First-principles data

| compound | case | functional | result |
|---|---|---|---|
| the first transition state in the aqueous cleavage of the Al-N bond of Al(OH)2(H2O)-NHAl(OH)2(H2O) (a cluster model of AlN) by HF with H3O⁺ | 3 further explicit waters, etchant at 1 mol/L, its parts already together, a path on which the metal first binds the new group; at this point: Al-F forms | B3LYP-D4/C-PCM | d(Al–N) for the bond to the leaving group 1.915 Å; abs(ν_imag) 120 cm^-1; length of the forming Al–F bond 2.518 Å; angle between the incoming and leaving groups at the reaction center 78 degrees |
| intermediate of the gas-phase ligand exchange Ir(Me-amd)(CO)2 + AlCl3 → IrCl(CO)2 + Al(Me-amd)Cl2 | singlet, with both the old and the new bonds; Me-amd: N,N'-dimethylacetamidinate | ωB97X-D3(BJ) | Al–N distance (bond formed in the reaction) 1.87 Å; Al-N MBO (bond formed on reaction) 0.83 |
| reactant complex of the gas-phase ligand exchange Hf(N(CH3)2)4 + AlH(CH3)2 → HfH(N(CH3)2)3 + Al(N(CH3)2)(CH3)2 | in the singlet electronic state | ωB97X-D3(BJ) | Al–N distance (bond formed in the reaction) 1.95 Å; Al-N MBO (bond formed on reaction) 0.53 |
| first reaction intermediate formed when the HF2⁻ ion cleaves the Al-N bond of AlCl2(H2O)-NHAl(OH)2(H2O) (a model cluster for AlN) in aqueous solution | 3 further explicit waters, etchant at 1 mol/L, a path on which the metal first binds the new group; at this point: with the bond whole and a new group other than water on the metal | B3LYP-D4/C-PCM | d(Al–N) for the bond to the leaving group 2.015 Å; new-bond length d(Al–F) 1.799 Å; new bond–leaving group bond angle 93 degrees |